Within r²SCAN+U, KPaVO4 in Imma is found to have an electron effective mass of 12.00 m0.
Al2VCl8 in C2/c was studied in r²SCAN+U+rVV10, where its electron effective mass equals 14.00 m0.
Sr6Pd5O15 in C2 was studied in DFT (r2SCAN), where its electron effective mass equals 3.90 m0.
Ag3VO4 in I-42m was studied in DFT (r2SCAN), where its electron effective mass equals 0.68 m0.
Rh2O3(II)-type iron(III) oxide was studied in r²SCAN+U, where its electron effective mass equals 6.40 m0.
Within r²SCAN+rVV10, GaBrCl in C2/m is found to have an electron effective mass of 0.47 m0.
Within r²SCAN+rVV10, RbAs2Cl8 in C2/m is found to have an electron effective mass of 9.90 m0.
AgTeO2F in P2_1/m was studied in r²SCAN+rVV10, where its electron effective mass equals 0.65 m0.
Within HSE06 + spin-orbit coupling, Al6C3N2 in R-3m is found to have an electron effective mass of 0.44 m0.
Cs(H2SeO3)(HSeO3) in P1 was studied in DFT (r2SCAN), where its electron effective mass equals 3.00 m0.
Cs2NiVSe4 in C2/c was studied in r²SCAN+rVV10, where its electron effective mass equals 14.00 m0.
Mg4Mn5Te3O18 in C2/c was studied in r²SCAN+U, where its electron effective mass equals 0.40 m0.
TlSbP2Se6 in P21 was studied in r²SCAN+rVV10, where its electron effective mass equals 1.10 m0.
LaAcBiN in P4/nmm was studied in r²SCAN+rVV10, where its electron effective mass equals 0.28 m0.
Within r²SCAN+rVV10, NaPbInCl6 in P-31c is found to have an electron effective mass of 0.89 m0.
Na2TlAsBr6 in R3 was studied in r²SCAN+rVV10, where its electron effective mass equals 1.40 m0.
elpasolite K2LiAlF6 was studied in DFT (r2SCAN), where its electron effective mass equals 0.57 m0.
Ba5HfN4F2 in Amm2 was studied in DFT (r2SCAN), where its electron effective mass equals 0.62 m0.
Within DFT (r2SCAN), Zn2P2S7 in C2 is found to have an electron effective mass of 1.00 m0.
Within r²SCAN+rVV10, Li2ThSnCl8 in P-1 is found to have an electron effective mass of 3.20 m0.
Rb2CrF8 in C2/m was studied in DFT (r2SCAN), where its electron effective mass equals 21.00 m0.
RbCaErBr6 in P-31c was studied in r²SCAN+rVV10, where its electron effective mass equals 5.50 m0.
CsMnCrF6 in P312 was studied in r²SCAN+U, where its electron effective mass equals 17.00 m0.
Within r²SCAN+rVV10, C3H10Br3HgN in P21/c is found to have an electron effective mass of 0.76 m0.
Within DFT (r2SCAN), Ba3Rh2H12 in P-3m1 is found to have an electron effective mass of 1.00 m0.
Within r²SCAN+U, LaTiSi2O7 in C2 is found to have an electron effective mass of 15.00 m0.
Ba3RuO7 in P4/mbm was studied in HSE06 + spin-orbit coupling, where its electron effective mass equals 2.00 m0.
Within hybrid DFT (HSE06), CaIrO3 in Cmcm is found to have an electron effective mass of 4.00 m0.
Sr2CaBN3 in P4/mmm was studied in DFT (r2SCAN), where its electron effective mass equals 0.34 m0.
Within r²SCAN+rVV10, CsNaHgSe in P4/nmm is found to have an electron effective mass of 0.31 m0.
Within DFT (r2SCAN), Na2Ga2O3 in C2/m is found to have an electron effective mass of 0.36 m0.
Within DFT (r2SCAN), AgMnS2 in P-1 is found to have an electron effective mass of 0.45 m0.